Computed values

At the r2SCAN level, Li2CuO2 [C2/m] shows a separation of the two highest valence bands in the VBM spin channel of 0.08 eV.
According to r2SCAN, NbFe<sub>4</sub>Ag [F-43m] has a theoretical band gap of 0.00 eV.
At the r2SCAN level, MgNi5As3 [Cmcm] shows a color coordinate L* of 78, a CIELAB a* of 2, a CIELAB b* of 9 and a metric chroma C*<sub>ab</sub> of 9.
At the r2SCAN+rVV10 level, Hg<sub>2</sub>Sn<sub>3</sub>S<sub>8</sub> [C2/m] shows a VBM-referenced center of mass of the occupied S 3p partial DOS of -2.20 eV.